Simulation summary

When CaAuGa (#44) is calculated with DFT (r2SCAN), the interband ε2 (3 eV) is 8.9 and the interband ε2 (5 eV) is 5.8.

We ran hybrid DFT (HSE06) on K3Ni2F7 (I4/mmm) and found that its sizes of the largest moments within atomic spheres (Ni) is 1.74 μB.

We ran r2SCAN+rVV10 shifted to the HSE06 gap on C₃H₆Br₂Cu₂N₆ (#11) and found that its refractive index at 589 nm (at 29° from a) is 1.76, its refractive index at 589 nm (at 20° from c) is 1.96 and its refractive index at 589 nm (along b) is 1.99.

When La2RhIr (P21/m) is calculated with DFT (r2SCAN), the interband ε2 (0.5 eV) is 40, the interband ε2 (0.75 eV) is 41, the interband ε2 (1 eV) is 39, the interband ε2 (1.25 eV) is 38, the interband ε2 (1.5 eV) is 38 and the interband ε2 (2 eV) is 27.

We ran r2SCAN+rVV10 on C₂₀H₁₈Br₂O₄ (#2) and found that its mean electron effective mass is 1.40 m_e.

We ran r2SCAN+rVV10 on Rb₂PmPuTe₄ (#10) and found that its hole mass (along b) is 0.32 m_e, its hole mass (at 3° from a) is 0.78 m_e and its hole mass (at 3° from the normal to the ab plane) is 3.7 m_e.

We ran DFT (r2SCAN) on HfTiAs (#129) and found that its colour CIELAB (L*) is 75, its colour CIELAB (a*) is 5, its colour CIELAB (b*) is -1 and its colour CIELAB (C*) is 5.

When MnGa2Br6 (C2/c) is calculated with r2SCAN+U+rVV10, the net magnetic moment is 0.0 μB/atom.